| Formula | Space group | Case | Method | Remark | Result |
|---|---|---|---|---|---|
| anatase TiO₂/SiO₂ (001) superlattice | - | I4̄m2 phase, 1/1 cation-layer periodicity, no external stress | r2SCAN+rVV10 | not checked against measurements | oxygen character of the valence-band-edge states 0.87; titanium character of the valence-band-edge states 0.12; Ti-projected weight of the conduction band edge 0.98 |
| gas-phase reaction Ga(hmds)3 → Ga(hmds)2 + hmds | - | hmds: bis(trimethylsilyl)amido | PBE0-D3(BJ) | not checked against measurements | bond dissociation enthalpy at 298 K 386.6 kJ mol⁻¹; ΔS of reaction at T = 298 K and p = 1 bar 286 J/(mol K) |
| cleavage of hydrogen from surface-bound CH₂OH, with HCHO and H both staying adsorbed, on Mo₃Si(110) terminated by silicon | - | - | r2SCAN+rVV10//rev-vdW-DF2 | the same calculation in rev-vdW-DF2 missed its lab check | forward barrier E_a,fwd, referenced to the adsorbed reactant 0.90 eV |
| Os (osmium) | No. 194 | free-standing (101̄0) nanofilm (thickness 1.9 nm), 16 atomic planes, both surfaces ending in Os 0.79 Å above the adjacent plane as cut | PBEsol on rescaled r2SCAN geometries | functionals differ widely on its moments | max. site magnetic moment 0.00 Bohr magnetons |
| pristine W(110) | - | reaction MoF6 → MoF5* + F* at a full inhibitor layer of acetic acid (bound by AcOH → C2H3O2* + ½ H2; 7.4 per nm²), less one molecule per cell,, 1.48 nm² surface unit cell | r2SCAN+rVV10 | not checked against measurements | TS energy relative to separated reactants -0.96 eV; ΔE‡ shift of the TS level by the inhibitor (inhibited − uninhibited, best site on each) 2.28 eV |
| clean molybdenum (110) surface | - | ordered monolayer of the sulfonic acid C4H10O3S (R-SO3H → RSO3* + ½ H2, R = butyl), grafting density 4.77 molecules/nm², 1 per simulation cell | optB88-vdW on rev-vdW-DF2 geometries | this kind of calculation missed its lab check; such changes were mostly too negative; noisy by about 0.05 eV | WF shift vs. uncoated substrate -3.06 eV |
| isolated system of one neutral copper atom and one neutral tin atom | - | lowest electronic state found, relative to the separated-atom limit | scalar-relativistic r2SCAN | not checked against measurements | interaction energy ΔE_int at 2.2 Å -2.048 eV |
| water interstitial (H2O or 2 OH) in amorphous In-Ga-Zn oxide of atomic ratio In:Ga:Zn = 3:1:1 | - | at a site beside a void where it rests at charge 0 as two hydroxyls, with O bonded to In at 2.18 Å, In at 2.25 Å, In at 2.27 Å, and O bonded to In at 2.20 Å, In at 2.21 Å | HSE | a learned potential made the glass; not checked against measurements, and a related check on crystals missed; one site in one model | relative energy of the two-OH form (intact molecule taken as zero) -0.33 eV |
| gas-phase reaction CH3CH2SH + SiCl(OSiH3)3 → HCl + Si(OSiH3)3(SCH2CH3) | - | second reactant: a molecular model of a chloride; surface modeled: silica | ωB97X-D3(BJ) | - | distance between the newly bonded H and Cl atoms in the first product 1.28 Å; Mayer's bond order for the new hydrogen-chlorine bond in the first-listed product 0.99; r_Si–S (new bond in product 2) 2.11 Å; Mayer bond order of the new Si-S bond in the second product 1.16; Hirshfeld atomic charge of silicon at the reaction centre in the second product 0.52 e |
| H/Si₀.₅Ge₀.₅(100)-(2×1) (one H per dimer atom) + 13.1 O(ads) per nm² | - | removal of one surface atom as GeH(g), surface unit cell of 1.23 nm² | RPBE//r2SCAN+rVV10 | not checked against measurements; a rebuilt layer, which a real surface needn't reach; an upper bound; one random arrangement of the alloy | E_rem, lowest value among the sites found, any ligands sourced from the surface 2.76 eV |
| reaction Ir(MeCp)(chd)* → Ir(chd)* + (MeCp)* on Ir(111) precovered with 3.7 NH per nm² | - | 1.61 nm² cell, chd: 1,3-cyclohexadiene | rev-vdW-DF2 | this method missed its lab check on clean surfaces' barriers; the search may have missed a lower arrangement of the layer; any barrier to entering the layer is left out; DFT didn't follow the whole path | apparent activation barrier, referenced to the gas-phase reactant 0.11 eV |
| MoNF₄* + H* → MoNF₃* + HF* on the Mo/N-terminated β-Mo₂N(001) surface | - | - | RPBE//rev-vdW-DF2 | this method puts whole depositions too far uphill | surface reaction energy ΔE, each adsorbate in its own cell 0.86 eV |